Simulation summary

ordered Ta0.5Nb0.5Fe3 (P4/mmm, tetragonal) by OFR2 (remark: doubtful: it includes the strain energy of another functional's geometry) → energy relative to the composition-weighted average of NbFe3 and TaFe3 in their Pm-3m forms -0.014 meV atom⁻¹